[HISS] Se vacancy with added O near the interface of amorphous HfO2 on monolayer WSe2, 1.6 Å into the monolayer WSe2 from interface 1 (remark: one site in one model; shallow levels aren't counted): stable charge across the gap of monolayer WSe2 = 0.00 e